Simulation summary

[ωB97X-D3(BJ)] gas-phase conversion of MoH2Cl3 to MoH3Cl2 via protonolysis by H2 with release of HCl: molar reaction entropy ΔrS at T = 298 K and p = 1 bar = 12.7 J/(mol K), zero-point energy correction to the reaction enthalpy = 9.4 kJ/mol
[ωB97X-D3(BJ)] ligand exchange Ir(acac)(COD) + BCl3 → Ir(COD)Cl + BCl2OC(CH3)(CHC(CH3)(O)) in the gas phase, acac: acetylacetonate, cod: 1,5-cyclooctadiene: molar reaction entropy ΔrS at T = 298 K and p = 1 bar = 21.2 J/(mol K), zero-point energy correction to the reaction enthalpy = 2.6 kJ/mol
[ωB97X-D3(BJ) (ωB97X-V for some structures)] homogeneous gas reaction in which NiCl2 oxidatively adds CH4 to afford NiH(CH3)Cl2 (remark: a species has a lower, rearranged form): molar reaction entropy ΔrS at T = 298 K and p = 1 bar = -122.3 J/(mol K), zero-point energy correction to the reaction enthalpy = -2.3 kJ/mol
[PBE0-D3(BJ)] gas-phase reaction TiCl(OMe)3 → Ti(OMe)3 + Cl: ΔS of reaction at T = 298 K and p = 1 bar = 152 J/(mol K)
[ωB97X-D3(BJ)] gas-phase conversion of MoO(OH)Cl3 to MoO(OH)2Cl2 via protonolysis by H2O with release of HCl: molar reaction entropy ΔrS at T = 298 K and p = 1 bar = -15.7 J/(mol K), zero-point energy correction to the reaction enthalpy = -3.8 kJ/mol
[ωB97X-D3(BJ)] gas-phase conversion of SnClF3 to SnF4 via protonolysis by HF with release of HCl: molar reaction entropy ΔrS at T = 298 K and p = 1 bar = -8.2 J/(mol K), zero-point energy correction to the reaction enthalpy = -4.5 kJ/mol
[ωB97X-D3(BJ)] homogeneous gas reaction in which PtCl2(CO)2 oxidatively adds HF to afford PtHCl2F(CO)2: molar reaction entropy ΔrS at T = 298 K and p = 1 bar = -130.6 J/(mol K), zero-point energy correction to the reaction enthalpy = 3.8 kJ/mol
[ωB97X-D3(BJ)] the gas-phase ligand exchange Zr(N(CH3)2)4 + Si2H6 → ZrH(N(CH3)2)3 + CH3N(CH3)SiH2SiH3: molar reaction entropy ΔrS at T = 298 K and p = 1 bar = 14.9 J/(mol K), zero-point energy correction to the reaction enthalpy = 2.7 kJ/mol
[ωB97X-D3(BJ)] gas-phase ligand-exchange reaction Pt(CH2CHCH2)2 + Si2H6 → PtH(CH2CHCH2) + CH2CHCH2SiH2SiH3: molar reaction entropy ΔrS at T = 298 K and p = 1 bar = 54.0 J/(mol K), zero-point energy correction to the reaction enthalpy = -1.6 kJ/mol
[ωB97X-D3(BJ)] RuH2(PF3)4 + CH3 → RuH(PF3)4 + CH4 (abstraction, gas phase): molar reaction entropy ΔrS at T = 298 K and p = 1 bar = -4.6 J/(mol K), zero-point energy correction to the reaction enthalpy = 17.4 kJ/mol
[ωB97X-D3(BJ)] gas-phase reaction Hf(CH3O)(MeCp)2(CH3) + Si(NH2)4 → Hf(CH3O)(MeCp)(CH3)(NH2) + Si(NH2)3(cyclo[C(CH3)CHCHCHCH]), second reactant: a molecular model of an amino group; surface modeled: silicon nitride: molar reaction entropy ΔrS at T = 298 K and p = 1 bar = 61.1 J/(mol K), zero-point energy correction to the reaction enthalpy = -11.3 kJ/mol
[ωB97X-D3(BJ)] the gas-phase ligand exchange Ir(hfac)(CO)2 + Zn(C2H5)2 → Ir(C2H5)(CO)2 + Zn(C2H5)(hfac), hfac: hexafluoroacetylacetonate: molar reaction entropy ΔrS at T = 298 K and p = 1 bar = 5.1 J/(mol K), zero-point energy correction to the reaction enthalpy = -3.5 kJ/mol